| Crystal | Symmetry | Theory | Net magnetic moment [μB per atom] |
|---|---|---|---|
| trigonal Ca9As2Se6 | P-31m | r2SCAN | 0.00 |